With r2SCAN, we obtain for interstitial N in a stack of a-HfO2 between W(110) electrodes, O-enriched by 6.2 per nm² (at interface 1, 1.3 Å away from the last atomic plane of the electrode, 8.8×10¹³ cm⁻²) (remark: one site in one model) a number of Bader electrons that the electrode gains from the defect of -1.33, a length of the N atom's shortest bond, to W of 2.07 Å and a Bader charge of the N atom of -1.64 e.
With PBEsol, we obtain for H at O's lattice site in an m-HfO2(010) stack between TiN(001) electrodes (1.8 Å from the outermost atomic plane of the electrode at interface 1, coordinated by 3 Hf and 1 Ti, 9.4×10¹³ cm⁻²) (remark: one site in one model) a number of Bader electrons that the electrode gains from the defect of 0.44 and a Bader charge of the H atom of -0.57 e.
With r2SCAN, we obtain for interstitial nitrogen in an amorphous SiO2 stack between TaN(001) electrodes, enriched by 4.0 O per nm² (at interface 1, 2.0 Å away from the last atomic plane of the electrode, 8.0×10¹³ cm⁻²) (remark: one site in one model) a number of Bader electrons that the electrode gains from the defect of -1.17, a length of the N atom's shortest bond, to Si of 1.69 Å and a Bader charge of the N atom of -1.62 e.
With LAK, we obtain for N replacing O in the TiN(001)/m-ZrO2(010)/TiN(001) stack with 5.5 additional O per square nanometre (0.7 Å from the outermost atomic plane of the electrode at interface 1, coordinated by 1 Ti and 2 Zr, 9.2×10¹³ cm⁻²) (remark: one site in one model; the defect moves or rebonds away from this site; includes another atom's leaving its site) a number of Bader electrons that the electrode gains from the defect of 0.11 and a Bader charge of the N atom of -1.00 e.
With LAK, we obtain for an O vacancy in a stack of orthorhombic Hf0.5Zr0.5O2 between TiN(111) electrodes (1.1 Å from the electrode's outer plane at interface 1, at a site bonded to 3 Ti + 1 Zr, 6.3×10¹³ per cm²) (remark: one site in one model) a number of Bader electrons that the electrode gains from the defect of 0.77.
Calculations on O interstitial in an O-enriched TaN(001)/a-Al2O3/TaN(001) stack (+4.8 O/nm²) (at interface 2, 2.0 Å away from the last atomic plane of the electrode, 8.0×10¹³ cm⁻²) with r2SCAN (remark: one site in one model; the defect moves or rebonds away from this site) yield a number of Bader electrons that the electrode gains from the defect of -0.77, a length of the O atom's shortest bond, to Ta of 1.77 Å and a Bader charge of the O atom of -1.19 e.
With HSE06, we obtain for N on O's site in a stack of amorphous HfO2 between TaN(001) electrodes (2.1 Å from the electrode's outer plane at interface 1, at a site bonded to 3 Hf + 1 Ta, 8.0×10¹³ per cm²) (remark: one site in one model) a number of Bader electrons that the electrode gains from the defect of -0.38 and a Bader charge of the N atom of -1.77 e.
With HSE06, we obtain for O vacancy (V_O) in an MIM stack of amorphous Ta2O5 with TiN(001) electrodes, 5.2 more O atoms/nm² (in the a-Ta2O5 dielectric, 4.2 Å from the terminating plane of the electrode at interface 2, first shell of 2 Ta, density per area 8.6×10¹³ cm⁻²) (remark: one site in one model; only metastable here) a number of Bader electrons that the electrode gains from the defect of 0.00 and a shortest distance across the vacancy, Ta-Ta of 3.03 Å.